Simulation summary

r²SCAN+rVV10 predicts that Cs₂NaCmI₆ (Fm3̄m) has a net magnetic moment of 7 μB per formula unit and a magnetic polarization J of 0.18 T.

DFT-r2SCAN predicts that CrSe₃Zr (R3̄) has a calculated total gap width in the non-metallic spin channel of 1.40 eV.

DFT-r2SCAN gives Cu3S2Cl2 (P2/m) a sulfur electric field gradient (Vzz) of 19.8 ×10²¹ V/m², an asymmetry parameter of the electric field gradient at S of 0.20, a magnitude of the S quadrupole coupling constant of 33.2 MHz, a highest S NQR frequency of 16.7 MHz, a chlorine electric field gradient (Vzz) of 7.26 ×10²¹ V/m² and an asymmetry parameter of the electric field gradient at Cl of 0.23.

DFT-r2SCAN gives Ca₂MgPd₂ (P4/mbm) a width of the energy range where the principal components of Re ε differ in sign of 0.00 eV and an avg. Im ε_inter for λ from 800 to 2500 nm of 33.

DFT-r2SCAN gives HfPdSi (P-62m) a hafnium electric field gradient (Vzz) of 0.51 ×10²¹ V/m², an asymmetry parameter of the electric field gradient at Hf of 0.89, a magnitude of the Hf quadrupole coupling constant of 41.6 MHz, a highest Hf NQR frequency of 8.16 MHz, a palladium electric field gradient (Vzz) of -2.75 ×10²¹ V/m² and an asymmetry parameter of the electric field gradient at Pd of 0.99.

DFT-r2SCAN predicts that SiV₁₂Zn₃ (Pmmm) has a formation energy from the elements of -0.13 eV atom⁻¹.

DFT-r2SCAN gives Ca₂La₃N₄ (C2/m) a logarithmic derivative of the magnetic moment with respect to volume of -0.15 and an inverse volume compressibility of 81.2 GPa.

DFT-r2SCAN predicts that SSe₅Zr₄ (C2/m) has a NN Zr–S separation of 2.52 Å and a NN Zr–Se separation of 2.67 Å.

r²SCAN+rVV10 predicts that ReTeSeCl4 (I-4) has a volume per atom of 27.6 A^3/atom.

DFT-r2SCAN predicts that Ag₂La₃Zn₇ (R3̄m) has an optical reflectivity R at 450 nm of 63 %, an optical reflectivity R at 550 nm of 63 %, an optical reflectivity R at 633 nm of 61 % and an optical reflectivity R at 650 nm of 61 %.

r²SCAN+rVV10 predicts that AlTa3Te6 (Pnma) has an aluminum electric field gradient (Vzz) of -4.04 ×10²¹ V/m², an asymmetry parameter of the electric field gradient at Al of 0.70, a magnitude of the Al quadrupole coupling constant of 14.3 MHz and a highest Al NQR frequency of 3.98 MHz.

r²SCAN shifted to the HSE06 gap gives Cl₃Nd₃O₆U (P6₃/m) (remark: 4f levels left out) a direct absorption edge (α = 1 μm⁻¹) of 3.30 eV, a calculated blueshift of the absorption onset from the bandgap of 0.31 eV, a direct absorption edge (α = 10 μm⁻¹) of 4.30 eV, a 589 nm absorption coefficient due to k-conserving transitions of 0.00 per μm and an ideal PCE at 0.5 μm absorber thickness (direct transitions only) of 2.1 %.

DFT-r2SCAN predicts that NiPt₃Sn (Pnma) has a nickel electric field gradient (Vzz) of 5.73 ×10²¹ V/m², an asymmetry parameter of the electric field gradient at Ni of 0.25, a magnitude of the Ni quadrupole coupling constant of 22.4 MHz, a highest Ni NQR frequency of 11.3 MHz, a tin electric field gradient (Vzz) of -5.07 ×10²¹ V/m² and an asymmetry parameter of the electric field gradient at Sn of 0.22.

DFT-r2SCAN predicts that Fe₂GeMn₂SiTi₂ (P4̄m2) has an optical reflectivity R at 450 nm of 47 %, an optical reflectivity R at 550 nm of 52 %, an optical reflectivity R at 633 nm of 54 % and an optical reflectivity R at 650 nm of 55 %.

DFT-r2SCAN gives La2Y2Rh3 (I213) a 11 component of the elastic stiffness tensor in Voigt notation of 114 GPa, a 12 component of the elastic stiffness tensor in Voigt notation of 43.0 GPa and a 44 component of the elastic stiffness tensor in Voigt notation of 19.3 GPa.

DFT-r2SCAN gives Mn₆Ta₇ (R3̄m) a manganese electric field gradient (Vzz) of -1.29 ×10²¹ V/m², an asymmetry parameter of the electric field gradient at Mn of 0.52, a magnitude of the Mn quadrupole coupling constant of 10.3 MHz and a highest Mn NQR frequency of 2.95 MHz.

DFT-r2SCAN gives Y2Pt3Zn (P63/mmc) an absorption cross section per unit volume of a small sphere in water from 400 to 700 nm of 14 μm²/μm³ and an absorption cross section per unit volume of a small sphere in water from 700 to 1350 nm of 5.4 μm²/μm³.

r²SCAN shifted to the HSE06 gap gives Ba₃CaSi₂ (Ibam) a n(0) of 3.87, an electronic contribution to the dielectric constant of 15.0, a 589 nm refractive index of 4.34, an optical anisotropy Δn in the long-wavelength limit of 0.176, a double refraction for 589 nm light of 0.623 and a direct absorption edge (α = 1 μm⁻¹) of 0.39 eV.

r²SCAN+rVV10 gives La₆P₂SbSe₃ (C2/m) an ε2 at 0.5 eV excluding the intraband (Drude) term of 23, an ε2 at 0.75 eV excluding the intraband (Drude) term of 5.5, an ε2 at 1 eV excluding the intraband (Drude) term of 2.1, an ε2 at 1.25 eV excluding the intraband (Drude) term of 1.1, an ε2 at 1.5 eV excluding the intraband (Drude) term of 0.66 and an ε2 at 2 eV excluding the intraband (Drude) term of 2.3.

DFT-r2SCAN predicts that CRe₂SiTb (Cmcm) has a Drude plasma energy ħΩ_p of 3.33 eV, a Fermi velocity vF (rms) of 3.92 ×10⁵ m/s, an electrical resistivity times electron MFP of 18.4 ×10⁻¹⁶ Ω m², an ωp,min of 2.43 eV, a largest principal value of ωp of 4.55 eV and a ρλ product along the best axis of 9.99 ×10⁻¹⁶ Ω m².

r²SCAN+rVV10 predicts that La₂NdSe₆Tl₃ (C2/m) (remark: 4f levels left out) has a calculated direct band gap of 2.06 eV, a calculated SOC-corrected band gap of 1.65 eV and a calculated Eg^dir (with SOC) of 1.97 eV.

DFT-r2SCAN gives Pt₂SiTm (Pnma) a bare conduction-electron plasma energy Ep of 3.05 eV, a smallest principal value of unscreened ħω_p of 2.43 eV, a position of the lowest plasmon resonance of 18.63 eV, a solar energy absorption of an opaque layer of 50 %, a daylight transmittance of a 10 nm film of 24 % and a width of the energy range where the principal components of Re ε differ in sign of 0.00 eV.

DFT-HSE06 predicts that Br₇Pu₃Se (P3m1) has a calculated direct band gap of 2.99 eV.

DFT-HSE06 gives GeNSnSr₂ (P2₁/m) a calculated band gap of 0.00 eV.